Simulation summary

Calculations on LaSc$_{2}$Zn intermetallic (P4mm) with DFT (PBEsol) yield a formation energy of -0.1 eV per atom.